Simulation summary

| formula | space group | case | functional | remark | result |
|---|---|---|---|---|---|
| Sc4Ru7Ge6 | Im-3m | Mn substituting for Ru (6-fold site), 1 in 14 | DFT-PBEsol | - | substitution energy 0.7 eV |
| LaCo2Pt2Si | Cmmm | - | DFT (LDA) | - | net magnetic moment μ 0.3 Bohr magnetons per atom |
| MgSc2Al9 | P4/mmm | neutral Al antisite on the Mg site, simulation box of 48 atoms | DFT (r2SCAN) | - | density of states within about 0.4 eV of the Fermi energy 0.360 states/eV per atom |
| Pd8Ge | I4/mmm | neutral Ge antisite on the Pd site (next to 2 Ge and 10 Pd), simulation box of 27 atoms | DFT-PBEsol | - | density of states within about 0.4 eV of the Fermi energy 0.878 states/eV per atom |
| La3InGe | Fmmm | - | OFR2 | - | density of states within about 0.4 eV of the Fermi energy 0.900 states/eV per atom |
| Sc8TaSbS4 | Amm2 | - | OFR2 | doubtful: the cell and its end members may not have kept one structure | mixing enthalpy with respect to Cmcm Sc4SbS2 and Cmcm Sc4TaS2 -12.19 meV atom⁻¹ |
| Rh5Cu | C2/m | (110) surface, 6.8 Å film | DFT (r2SCAN) | - | average nearest-neighbor distance ⟨dNN⟩ 2.551 Å; film thickness measured between the outermost atomic centers 5.422 Å; separation of the closest pair of atoms 2.527 Å |
| MgRhZn | I4/mmm | (001) surface, 13.6 Å film | DFT-PBEsol | doubtful | density of states within about 0.2 eV of the Fermi energy 0.477 states/eV per atom |
| LiH3Si2O6 | Fdd2 | - | AK13 | - | electron band mass 0.68 m0 |
| YCuOSe | P4/nmm | (100) surface, 3.8 Å film | hybrid DFT (HSE06) | - | conduction band minimum below the vacuum level 2.7 eV |
| IrRh2Pt | P4/mmm | Rh-site Au, on 1 of 16 sublattice sites | DFT-PBEsol | - | substitution energy 0.9 eV |
| Rb2AuBi | Cmcm | Au-site Mn, on 1 of 8 sublattice sites | BEEF-vdW | - | net spin magnetisation per cell 4.002 Bohr magnetons; maximum site-projected spin moment 3.890 Bohr magnetons |